Calculated properties

crystal & space group & system & method & result \\
\hline
TiZnZr4 & #65 & - & r²SCAN & bulk resistivity times mean free path along the axis where the product is largest 17.5 ×10⁻¹⁶ Ω m²; transport spin polarization 14 % \\
B2NbRu5Y2 & #127 & - & r²SCAN & bulk modulus K 213 GPa \\
HfPtZr & #123 & - & r²SCAN & color coordinate L* 82; CIELAB red-green coordinate a* 1; color parameter b* 4; chroma C* 4 \\
LaSn4 & #74 & - & r²SCAN & interband contribution to ε_2 at 0.5 eV 156; interband contribution to ε_2 at 0.75 eV 97; interband contribution to ε_2 at 1 eV 68; interband contribution to ε_2 at 1.25 eV 47; interband contribution to ε_2 at 1.5 eV 34; interband contribution to ε_2 at 2 eV 22 \\
Li4O6PbTi & #5 & - & HSE06 & calculated lowest direct bandgap 3.93 eV; calculated electronic band gap E_g with SOC included 3.74 eV; calculated E_g^dir (with SOC) 3.94 eV \\
MoSe4Ti4 & #87 & - & r²SCAN & unscreened intraband plasma energy 2.43 eV; lowest principal unscreened plasma frequency 2.33 eV; lowest plasmon frequency 21.43 eV; solar absorptivity of the opaque material 47 %; visible light transmittance of a 10 nm film 28 %; hyperbolic spectral bandwidth Δ(ħω) 0.00 eV \\
CrNiV2 & #123 & - & r²SCAN & color coordinate L* 78; CIELAB red-green coordinate a* 2; color parameter b* -5; chroma C* 6 \\
Cu2HgS4Si & #121 & - & r²SCAN & conduction-band effective mass parallel to the ab plane 0.19 m_0; electron mass parallel to the c-axis 0.27 m_0 \\
Au5Y & #216 & - & r²SCAN & interband contribution to ε_2 at 3 eV 8.7; interband contribution to ε_2 at 5 eV 6.2 \\
CrPdS2 & #194 & - & r²SCAN & magnitude of C_Q(S) 2.51 MHz; highest S NQR frequency 1.25 MHz \\
Cr(NH3)2HP2O7·3H2O & #2 & - & r2SCAN+U+rVV10 & 24 component of the elastic stiffness tensor in Voigt notation 6.7 GPa; 25 component of the elastic stiffness tensor in Voigt notation -3.1 GPa; 26 component of the elastic stiffness tensor in Voigt notation -1.4 GPa; 34 component of the elastic stiffness tensor in Voigt notation -2.0 GPa; 35 component of the elastic stiffness tensor in Voigt notation 1.9 GPa; 36 component of the elastic stiffness tensor in Voigt notation 4.4 GPa \\
Cu2In2IrPtTi2 & #115 & 193Ir Mössbauer spectrum & r²SCAN & δ_IS (Ir, rel. to Ir metal) 0.72 mm/s \\